DFT results

monoclinic AgBa7Nb16O48 in Pm was studied in r²SCANh, where its formation energy equals -3.0 eV atom⁻¹.
Within DFT-r2SCAN, hexagonal CuLaO2PY in P6_3mc is found to have a formation energy of -2.6 eV atom⁻¹.
Within r²SCAN+U+rVV10, trirutile copper(II) tantalate is found to have a formation energy of -2.6 eV atom⁻¹.
Within DFT-r2SCAN, Mg12C15H16Cl24 in P3 is found to have a formation energy of -1.2 eV atom⁻¹.
monoclinic O41Ta2Ti18 in C2 was studied in r²SCAN+U, where its formation energy equals -3.3 eV atom⁻¹.
monoclinic O8PtV2Zn in C2/m was studied in r²SCAN+U, where its formation energy equals -1.8 eV atom⁻¹.
Within r²SCAN+rVV10, rhombohedral Hf8O36Rb4ScY11 in R-3m is found to have a formation energy of -3.6 eV atom⁻¹.
VFe3B4 in Pmmn was studied in DFT-r2SCAN, where its formation energy equals -0.4 eV atom⁻¹.
CsNi2Cu2As2 in R-3m was studied in DFT-r2SCAN, where its formation energy equals -0.2 eV atom⁻¹.
Within DFT-r2SCAN, tetragonal ordered HfTaCuGeSi2Se0.5S0.5 in P4/nmm is found to have a formation energy of -0.6 eV atom⁻¹.
Within DFT-r2SCAN, Mg15MnSe16 in Im-3m is found to have a formation energy of -1.4 eV atom⁻¹.
tetragonal CdPb4Te5 in I4/m was studied in r²SCAN+rVV10, where its formation energy equals -0.5 eV atom⁻¹.